Q: What does DFT-r2SCAN give for Zn$_{2}$BeSi$_{3}$As$_{6}$ (Fdd2)?
A: The magnetization M is 0.00 Bohr magnetons per atom.

Q: What does DFT-r2SCAN give for hcp rhenium (P6$_{3}$/mmc)?
A: The magnetization M is 0.00 Bohr magnetons per atom.

Q: What does DFT-r2SCAN give for IrMn$_{3}$ (P6$_{3}$/mmc)?
A: The magnetization M is 1.00 Bohr magnetons per atom.

Task: estimate the DFT-r2SCAN result for Tl12Ti5O16 (I-43m).
Answer: magnetization M 0.00 Bohr magnetons per atom

Task: estimate the DFT-r2SCAN result for AlRu$_{9}$Zr$_{2}$C$_{3}$ (Pmmm).
Answer: magnetization M 0.00 Bohr magnetons per atom

Task: estimate the DFT-r2SCAN result for dimanganese arsenide (Mn$_{2}$As) (Pnma) (remark: the magnetic order is undecided).
Answer: magnetization M 0.31 Bohr magnetons per atom

Q: What does r2SCAN+rVV10 give for Ca3Mg5F16 (P21/c)?
A: The magnetization M is 0.00 Bohr magnetons per atom.

Task: estimate the r2SCAN+rVV10 result for Ba2O (P-3m1).
Answer: magnetization M 0.00 Bohr magnetons per atom

Q: What does r2SCAN+rVV10 give for Cr$_{4}$Ba$_{2}$NaP$_{4}$ (I4mm)?
A: The magnetization M is 0.00 Bohr magnetons per atom.

Q: What does DFT-HSE06 give for CaGeN$_{2}$ (R-3m)?
A: The magnetization M is 0.00 Bohr magnetons per atom.

Q: What does DFT-r2SCAN give for Fe2Pd5Au2 (C2/m)?
A: The magnetization M is 0.88 Bohr magnetons per atom.

Task: estimate the r2SCAN+rVV10 result for SnPBr (P4$_{1}$).
Answer: magnetization M 0.00 Bohr magnetons per atom